Computed values

| compound | symmetry | theory | result |
|---|---|---|---|
| orthorhombic SrZrO₃ | Pnma, no. 62 | r2SCAN | abs(C_Q) for Zr 5.19 MHz; highest ν_NQR(Zr) 1.51 MHz |
| Zr₄InBi₂ | I-42d, no. 122 | r2SCAN | ε′(633 nm) 1.9; Im(ε) at 633 nm 16 |